DFT results

MgP2O5F2 (#43)
functional: DFT-PBE
net spin moment: 0.00 μB/atom

Li2MgHfO4 (#119)
functional: DFT-PBE
net spin moment: 0.00 μB/atom

barium zincate (BaZnO2) (#194)
functional: DFT-r2SCAN
net spin moment: 0.00 μB/atom

ThOs2B3 (Cmmm)
functional: DFT-r2SCAN
net spin moment: 0.00 μB/atom

La2W2C3 (C2/m)
functional: DFT-r2SCAN
net spin moment: 0.00 μB/atom

Fe3GaAs (#187)
functional: DFT-r2SCAN
net spin moment: 1.48 μB/atom

ThPdPb (#186)
functional: DFT-r2SCAN
net spin moment: 0.00 μB/atom

Na4FeO2F3 (#156)
functional: r2SCAN+U
net spin moment: 0.00 μB/atom

Heusler Ru2TaGa
functional: DFT-r2SCAN
net spin moment: 0.00 μB/atom

Li2CdSiSe4 (#82)
functional: HSEsol
net spin moment: 0.00 μB/atom

Ba4Gd2Co2O11 (#5)
functional: DFT-r2SCAN
net spin moment: 0.21 μB/atom

Ir4ZnB3 (#47)
functional: DFT-PBE
net spin moment: 0.00 μB/atom

K4BeAs2 (#166)
functional: DFT-r2SCAN
net spin moment: 0.00 μB/atom

thallium bismuth telluride (TlBiTe2) (#12)
functional: r2SCAN+rVV10
net spin moment: 0.00 μB/atom

gallium niobate (GaNbO4) (#18)
functional: DFT-r2SCAN
net spin moment: 0.00 μB/atom

Tl4WO5 (Cc)
functional: DFT-r2SCAN
net spin moment: 0.00 μB/atom

Ni3InAlSe2 (#166)
functional: DFT-r2SCAN
remark: the magnetic order is undecided
net spin moment: 0.04 μB/atom

CaSn(BO3)2 (R-3)
functional: DFT-r2SCAN
net spin moment: 0.00 μB/atom

Tl2CrVCl6 (#5)
functional: DFT-r2SCAN
net spin moment: 0.00 μB/atom

Na2Ca3Sb4 (#14)
functional: r2SCAN+rVV10
net spin moment: 0.00 μB/atom

TlYbI3 (R-3)
functional: DFT-r2SCAN
net spin moment: 0.00 μB/atom

MnFe3N (#123)
functional: DFT-r2SCAN
net spin moment: 0.94 μB/atom

La4N2S3 (Pnnm)
functional: DFT-r2SCAN
net spin moment: 0.00 μB/atom

magnesium hydroxychloride (Mg(OH)Cl) (#11)
functional: r2SCAN+D3
net spin moment: 0.00 μB/atom

NaBa2IO6 (#4)
functional: DFT-PBE
net spin moment: 0.00 μB/atom

LaMnZnGe2 (#119)
functional: DFT-r2SCAN
net spin moment: 0.73 μB/atom

AlCrV2O6 (#146)
functional: r2SCAN+U
net spin moment: 0.10 μB/atom

BeSbF5 (P21/c)
functional: r2SCAN+rVV10
net spin moment: 0.00 μB/atom

SrCuFeF7 (#15)
functional: DFT-r2SCAN
net spin moment: 0.00 μB/atom

calcium copper ruthenate (CaCu3Ru4O12) (#204)
functional: DFT-r2SCAN
net spin moment: 0.25 μB/atom

Cs2ZnCl2F2 (#63)
functional: r2SCAN+rVV10
net spin moment: 0.00 μB/atom

TlLaHf2S6 (#26)
functional: r2SCAN+rVV10
net spin moment: 0.00 μB/atom